rhombohedral BaLa3 (R-3m) by AM05 => mean atomic volume 38 Å^3/atom
trigonal Ga6P5As(10-10) slab (P31m), 5.8 Å film by PET-MAD-S 1.6+D3(BJ) (machine-learned potential) => specific surface energy 1.0 J m⁻²
rhombohedral NiGaSi2O6 (R3) by r²SCAN => mean atomic volume 9 Å^3/atom
orthorhombic ScRh6Ga5(010) slab (Cmmm), 19.2 Å film by GGA-PBEsol => WF 5.0 eV
SrIr2CuGa4 (R-3m), (11-20) surface, 8.5 Å film by PET-OMat-S (machine-learned potential) => specific surface energy 0.9 J m⁻²
NbMo4 (I4/m) by LDA => mean density of states in a window of roughly ±0.2 eV centred on E_F 0.542 states/eV per atom
magnesium metasilicate post-perovskite, Si-site Pb (PbSi), 1 in 6 by GGA-PBEsol => cell parameter a 2.790 angstrom, b 9.296 angstrom, unit-cell parameter c 6.877 angstrom, mean dopant–neighbour distance over the 6 closest atoms 2.111 angstrom, per-atom volume change ΔV/V_0 9.072 %
TaNb2Co9 (R-3m) by PBEsol+SOC => calculated bandgap energy 0.0 eV
trigonal Sn7Ge4Si (P3m1), neutral Ge-site vacancy (VGe) (site 2 of 4), 36-atom cell by r²SCAN => average outward displacement of the defect's nearest neighbors -0.365 angstrom, largest displacement of a host atom 0.545 angstrom
trigonal Sr6Pt2Au (P-31m) by HISS => calculated bandgap energy 0.0 eV
orthorhombic BeGeN2(100) slab (Pna21), 7.7 Å film by r²SCAN => ionization potential 5.6 eV
rhombohedral LiSr3TaO6 (R-3c), Li-site Mg (MgLi), 1 in 4 by r²SCAN+D3(BJ)-ATM => net magnetic moment of the simulation cell (spin only) 0.926 μB, maximum site-projected spin moment 0.085 μB
tetragonal NbV4Pt5(101) slab (P4/mmm), 10.7 Å film by HISS => calculated bandgap energy 0.0 eV
HfSeTe (P1), neutral Hf vacancy (site 1 of 5), 30-atom cell, from the pure elements by r²SCAN+D3(BJ) (remark: doubtful: the cell, or its vacuum, may be too small for this result) => formation enthalpy 5.2 eV
Cd5Pb3Sn2Se4Te6 (C2) by r²SCAN (remark: doubtful: the cell and its end members may not have kept one structure) => formation energy referenced to the Imm2 phases of Pb4SnSe2Te3 and Cd4SnSe2Te3 20.48 meV atom⁻¹
tetragonal Ti2Pt (I4/mmm) by HSEsol => mean density of states in a window of roughly ±0.4 eV centred on E_F 0.436 states/eV per atom
rhombohedral LiLuTe2(11-20) slab (R-3m), 18.9 Å film by HISS+SOC => electron affinity 3.5 eV
IrRhPd (P-3m1), (10-10) surface, 9.4 Å film by r²SCAN => WF 5.1 eV
half-Heusler ZrRuSb(110) slab, 15.5 Å film by LDA => mean density of states in a window of roughly ±0.2 eV centred on E_F 1.124 states/eV per atom
orthorhombic VMo2 (Cmcm) by GGA-PBEsol (remark: without LO-TO splitting) => maximum zone-center phonon frequency (no LO-TO splitting) 289 1/cm
triclinic CsLaTeS (P1) by GGA-PBEsol => calculated bandgap energy 1.7 eV
WNiSi, (001) film, about 10 Å thick (on the ordered crystal's own axes), with Co for the outermost W by r²SCAN (remark: doubtful) => WF 4.7 eV
orthorhombic Y4Zr4Bi3Sb (Amm2) by PET-OMat-S (machine-learned potential) => mean atomic volume 26 Å^3/atom
monoclinic YSc4AlN6 (C2/m) by PET-OMat-S+D3(BJ) (machine-learned potential) => enthalpy of formation -1.9 eV per atom